Computed values

HSE run on c-silicon, Se-vacancy complex, charge +1, spin 1/2, about Cs symmetry, nucleus: Si with 4 Si at 2.35 to 2.36 Å, 3.83 Å from the atom with the most spin, mean of 2 alike (remark: the isotropic part lacks core polarization) finished: isotropic HFCC of ²⁹Si = -27.5 MHz, ²⁹Si dipolar hyperfine coupling T (A∥ = a_iso + 2T) = -4.91 MHz